Computed values

formula & space group & theory & remark & bulk over shear modulus & longitudinal sound speed [km/s] & transverse sound speed [km/s] & mean sound speed [km/s] & Debye temperature [K] & minimum lattice thermal conductivity [W/(m K)] \\
\hline
Nd$_4$Al$_2$O$_9$ & P2$_1$/c & r²SCAN & - & 2.07 & 6.09 & 3.30 & 3.68 & 444 & 1.2 \\
SrNiPdAs$_2$ & I4/mmm & r²SCAN & metallic, and in good metals electrons carry most of the heat & 2.21 & 4.69 & 2.49 & 2.78 & 314 & 0.77 \\